{"formula": "4H-carborundum", "case": "silicon-on-carbon antisite next to a vacant carbon site, lowest-energy structure taken separately for each charge", "xc": "DD-r²SCAN", "remark": "not checked against measurements", "lowest principal value of the elastic dipole (positive if it expands the crystal) (charge +1, Fermi level at the valence band top) [eV]": 8.5, "middle principal value of the elastic dipole (positive if it expands the crystal) (charge +1, Fermi level at the valence band top) [eV]": 20.0, "highest principal value of the elastic dipole (positive if it expands the crystal) (charge +1, Fermi level at the valence band top) [eV]": 30.1}